Calculated properties

| compound | system | method | remark | C_Q (e²qQ/h) of ¹⁷O [MHz] |
|---|---|---|---|---|
| InGaZnO4 in the amorphous state | O atom (bonded to 1 In and 3 Zn; 2.93 Å from the defect) at an O vacancy holding one H (charge -1; as H on metal; the missing O was bonded to 2 Ga and 1 Zn; nearest metals Zn at 1.6 Å, Ga at 1.8 Å, Ga at 1.9 Å, Zn at 3.2 Å and In at 3.3 Å) | HSE06 on r2SCAN geometries | such values missed their lab check; a learned potential made the glass; it may ionize in a larger cell; metals trap two of the electrons, and in HSE06 such forms are almost never as stable as charge +1 | -2.03 |